Computed values

formula; space group; system; theory; remark; interaction energy of the pair (negative for attraction) [eV]
Y7RuO12; P1; closely spaced impurity pair; CHGNet 0.3.0 (machine-learned potential); doubtful: the cells may differ in a second way, such as a distortion that only some of them made, so their differences needn't come from the stated change; 0.247